## F–Al pair (neutral atoms, isolated), collision treated classically, repulsive wall only, lowest state found, as a function of relative translational energy
scalar-relativistic Hartree-Fock results
remark: not checked against measurements
momentum-transfer cross section (at 100 eV): 2.14 Å²
momentum-transfer cross section (at 300 eV): 1.11 Å²
momentum-transfer cross section (at 1000 eV): 0.455 Å²
momentum-transfer cross section (at 3000 eV): 0.181 Å²

## an isolated pair of neutral Ag and Au atoms, lowest electronic state found, classical scattering by the repulsive part of the potential, by centre-of-mass energy
scalar-relativistic ωB97M-V results
remark: not checked against measurements
momentum-transfer cross section (at 100 eV): 5.62 Å²
momentum-transfer cross section (at 300 eV): 3.67 Å²
momentum-transfer cross section (at 1000 eV): 2.11 Å²
momentum-transfer cross section (at 3000 eV): 1.19 Å²

## Os–Au pair (neutral atoms, isolated), collision treated classically, repulsive wall only, lowest state found, as a function of relative translational energy
scalar-relativistic PBE0 results
remark: not checked against measurements
momentum-transfer cross section (at 100 eV): 5.55 Å²
momentum-transfer cross section (at 300 eV): 3.73 Å²
momentum-transfer cross section (at 1000 eV): 2.26 Å²
momentum-transfer cross section (at 3000 eV): 1.33 Å²

## an isolated pair of neutral N and Lu atoms, lowest electronic state found, classical scattering by the repulsive part of the potential, by centre-of-mass energy
scalar-relativistic r2SCAN results
remark: not checked against measurements
momentum-transfer cross section (at 100 eV): 2.59 Å²
momentum-transfer cross section (at 300 eV): 1.62 Å²
momentum-transfer cross section (at 1000 eV): 0.833 Å²
momentum-transfer cross section (at 3000 eV): 0.399 Å²

## K–Mo pair (neutral atoms, isolated), collision treated classically, repulsive wall only, lowest state found, as a function of relative translational energy
scalar-relativistic Hartree-Fock results
remark: not checked against measurements
momentum-transfer cross section (at 100 eV): 4.26 Å²
momentum-transfer cross section (at 300 eV): 2.50 Å²
momentum-transfer cross section (at 1000 eV): 1.29 Å²
momentum-transfer cross section (at 3000 eV): 0.623 Å²

## Ni–In pair (neutral atoms, isolated), collision treated classically, repulsive wall only, lowest state found, as a function of relative translational energy
scalar-relativistic LDA results
remark: not checked against measurements
momentum-transfer cross section (at 100 eV): 4.28 Å²
momentum-transfer cross section (at 300 eV): 2.72 Å²
momentum-transfer cross section (at 1000 eV): 1.47 Å²
momentum-transfer cross section (at 3000 eV): 0.790 Å²

## Kr–Sb pair (neutral atoms, isolated), collision treated classically, repulsive wall only, lowest state found, as a function of relative translational energy
scalar-relativistic MP2 results
remark: not checked against measurements
momentum-transfer cross section (at 100 eV): 5.38 Å²
momentum-transfer cross section (at 300 eV): 3.28 Å²
momentum-transfer cross section (at 1000 eV): 1.81 Å²
momentum-transfer cross section (at 3000 eV): 0.945 Å²

## an isolated pair of neutral Na and Nb atoms, lowest electronic state found, classical scattering by the repulsive part of the potential, by centre-of-mass energy
scalar-relativistic Hartree-Fock results
remark: not checked against measurements
momentum-transfer cross section (at 100 eV): 3.52 Å²
momentum-transfer cross section (at 300 eV): 1.92 Å²
momentum-transfer cross section (at 1000 eV): 0.952 Å²
momentum-transfer cross section (at 3000 eV): 0.442 Å²

## He–Mo pair (neutral atoms, isolated), collision treated classically, repulsive wall only, lowest state found, as a function of relative translational energy
scalar-relativistic ωB97M-V results
remark: not checked against measurements
momentum-transfer cross section (at 100 eV): 1.60 Å²
momentum-transfer cross section (at 300 eV): 0.810 Å²
momentum-transfer cross section (at 1000 eV): 0.325 Å²
momentum-transfer cross section (at 3000 eV): 0.113 Å²

## an isolated pair of neutral P and Hf atoms, lowest electronic state found, classical scattering by the repulsive part of the potential, by centre-of-mass energy
scalar-relativistic PBE0 results
remark: not checked against measurements
momentum-transfer cross section (at 100 eV): 3.97 Å²
momentum-transfer cross section (at 300 eV): 2.45 Å²
momentum-transfer cross section (at 1000 eV): 1.27 Å²
momentum-transfer cross section (at 3000 eV): 0.650 Å²

## B–Ge pair (neutral atoms, isolated), collision treated classically, repulsive wall only, lowest state found, as a function of relative translational energy
scalar-relativistic r2SCAN results
remark: not checked against measurements
momentum-transfer cross section (at 100 eV): 2.06 Å²
momentum-transfer cross section (at 300 eV): 1.10 Å²
momentum-transfer cross section (at 1000 eV): 0.501 Å²
momentum-transfer cross section (at 3000 eV): 0.199 Å²

## I–Ta pair (neutral atoms, isolated), collision treated classically, repulsive wall only, lowest state found, as a function of relative translational energy
scalar-relativistic MP2 results
remark: not checked against measurements; less sure, as one determinant describes the pair poorly
momentum-transfer cross section (at 100 eV): 5.81 Å²
momentum-transfer cross section (at 300 eV): 3.71 Å²
momentum-transfer cross section (at 1000 eV): 2.11 Å²